First-principles data

| Compound | Space group | System | Functional | Remark | ²⁹Si isotropic hyperfine coupling constant [MHz] | Anisotropic HF interaction constant b for ²⁹Si (defined by A∥ = a + 2b) [MHz] |
|---|---|---|---|---|---|---|
| diamond cubic elemental silicon | Fd-3m | interstitial manganese atom (Mn(i)), charge 0, spin 3/2, about C3v symmetry, nucleus: Si with 4 Si at 2.35 to 2.36 Å, 4.5 Å from the atom with the most spin, mean of 6 alike | r²SCAN on HSE06 geometries | the isotropic part lacks core polarization | 3.26 | -0.26 |